| Compound | Symmetry | Case | Theory | Result |
|---|---|---|---|---|
| orthorhombic In₂Al₂AsSb₃ | Imm2, orthorhombic | at 2 GPa | DFT-r2SCAN | longest Sb bond length in the first coordination shell 3.019 Å; volumetric strain -3.556 % |
| costibite (cobalt sulfoantimonide) | - | - | DFT-PBEsol | longest Sb bond length in the first coordination shell 2.549 Å |
| TaSbSe5 | Pm | at 2 GPa | PBE+D3(BJ) | longest Sb bond length in the first coordination shell 2.668 Å; volumetric strain -17.58 % |
| Pt2GaSb | Pmn21 | +1.2% biaxial strain in the (001) plane | DFT-PBEsol | longest Sb bond length in the first coordination shell 2.839 Å; strain perpendicular to the (001) plane -1.514 % |
| Au2PbPSb | Amm2 | +2.4% uniaxial strain along [010] | DFT-PBEsol | longest Sb bond length in the first coordination shell 2.568 Å; ⟨ε_⊥⟩ -0.309 % |
| NiSbTe4 | P2/m | +1.6% biaxial strain in the (010) plane | PBE+D3(BJ) | longest Sb bond length in the first coordination shell 3.061 Å; strain perpendicular to the (010) plane -1.198 % |
| orthorhombic InGaAsSb | Pmm2, orthorhombic | -0.8% biaxial strain in the (100) plane | DFT-PBEsol | longest Sb bond length in the first coordination shell 2.768 Å; strain perpendicular to the (100) plane 0.539 % |
| orthorhombic Ga₄AlAs₄Sb | Imm2, orthorhombic | - | DFT-PBE | longest Sb bond length in the first coordination shell 2.630 Å |
| orthorhombic BiSbTe₃ | Pmc2₁, orthorhombic | - | PBE+D3(BJ) | longest Sb bond length in the first coordination shell 3.252 Å |
| monoclinic Zr₆AlSb | C2/m, monoclinic | +1% biaxial strain in the (001) plane | DFT-PBEsol | longest Sb bond length in the first coordination shell 3.177 Å; strain perpendicular to the (001) plane -1.216 % |
| orthorhombic Ni₂InSb | Pmn2₁, orthorhombic | - | DFT-PBEsol | longest Sb bond length in the first coordination shell 2.631 Å |
| monoclinic MgSbF₅ | P2₁/c, monoclinic | +0.8% biaxial strain in the (010) plane | DFT-PBE | longest Sb bond length in the first coordination shell 2.335 Å; strain perpendicular to the (010) plane -0.575 % |
| monoclinic InGaPSb | Cm, monoclinic | -2.4% uniaxial strain along [001] | DFT-PBEsol | longest Sb bond length in the first coordination shell 2.860 Å; ⟨ε_⊥⟩ 0.834 % |
| InAlSb2 | Cm | +1% uniaxial strain along [001] | DFT-PBEsol | longest Sb bond length in the first coordination shell 2.832 Å; ⟨ε_⊥⟩ -0.308 % |
| orthorhombic AgSb₂Au | Cmmm, orthorhombic | at 1.5 GPa | DFT (LDA) | longest Sb bond length in the first coordination shell 3.187 Å; volumetric strain -1.720 % |
| monoclinic In₃AlSb₄ | Cm, monoclinic | +2% biaxial strain in the (010) plane | DFT-r2SCAN | longest Sb bond length in the first coordination shell 2.900 Å; strain perpendicular to the (010) plane -1.192 % |
| monoclinic Ga₇P₄Sb₃ | Cm, monoclinic | +0.75% biaxial strain in the (001) plane | DFT-PBE | longest Sb bond length in the first coordination shell 2.699 Å; strain perpendicular to the (001) plane -0.498 % |
| monoclinic Ge₂BiSb₃Te₈ | Cm, monoclinic | +3% uniaxial strain along [010] | DFT-PBEsol | longest Sb bond length in the first coordination shell 3.214 Å; ⟨ε_⊥⟩ -1.346 % |
| antimonselite (diantimony triselenide) | - | -2.25% biaxial strain in the (100) plane | r²SCAN+D3(BJ) | longest Sb bond length in the first coordination shell 2.992 Å; strain perpendicular to the (100) plane 2.595 % |
| orthorhombic Ni₈As₆BiSb | Fmm2, orthorhombic | +1.5% uniaxial strain along [001] | DFT-PBE | longest Sb bond length in the first coordination shell 2.573 Å; ⟨ε_⊥⟩ -0.534 % |
| orthorhombic K₂CuSb | Cmcm, orthorhombic | -1% biaxial strain in the (001) plane | DFT-r2SCAN | longest Sb bond length in the first coordination shell 2.497 Å; strain perpendicular to the (001) plane 0.940 % |
| monoclinic BiSb₃SeTe₅ | Cm, monoclinic | -1.2% biaxial strain in the (100) plane | PBE+D3(BJ) | longest Sb bond length in the first coordination shell 3.198 Å; strain perpendicular to the (100) plane 1.334 % |
| Ge2Sb2SeTe4 | Cm | -4.5% biaxial strain in the (010) plane | DFT-PBEsol | longest Sb bond length in the first coordination shell 3.047 Å; strain perpendicular to the (010) plane 0.947 % |
| orthorhombic Al₄PSb₃ | Pmm2, orthorhombic | +2% biaxial strain in the (001) plane | DFT-PBEsol | longest Sb bond length in the first coordination shell 2.719 Å; strain perpendicular to the (001) plane -2.113 % |
| monoclinic Ga₂Al₄As₃Sb₃ | Cm, monoclinic | +0.75% biaxial strain in the (100) plane | DFT-PBEsol | longest Sb bond length in the first coordination shell 2.679 Å; strain perpendicular to the (100) plane -0.749 % |
| orthorhombic aluminium antimonide | Cmcm, orthorhombic | - | DFT-PBEsol | longest Sb bond length in the first coordination shell 2.846 Å |
| orthorhombic In₂GaAsSb₂ | Imm2, orthorhombic | +1.5% uniaxial strain along [010] | DFT-PBE | longest Sb bond length in the first coordination shell 2.886 Å; ⟨ε_⊥⟩ -0.377 % |
| Ge2Sb2Se2Te3 | Cm | +1.2% biaxial strain in the (001) plane | DFT-PBEsol | longest Sb bond length in the first coordination shell 3.088 Å; strain perpendicular to the (001) plane -0.590 % |
| orthorhombic In₃GaAsSb₃ | Pmm2, orthorhombic | - | DFT-r2SCAN | longest Sb bond length in the first coordination shell 2.814 Å |
| BiSbSeTe2 | Imm2 | +0.75% uniaxial strain along [100] | DFT-PBE | longest Sb bond length in the first coordination shell 3.340 Å; ⟨ε_⊥⟩ -0.355 % |
| Ga5Al3As4Sb4 | Cm | -1% uniaxial strain along [100] | DFT (LDA) | longest Sb bond length in the first coordination shell 2.634 Å; ⟨ε_⊥⟩ 0.233 % |
| orthorhombic In₃Al₃AsSb₅ | Pmm2, orthorhombic | +2% biaxial strain in the (001) plane | DFT-r2SCAN | longest Sb bond length in the first coordination shell 2.825 Å; strain perpendicular to the (001) plane -2.076 % |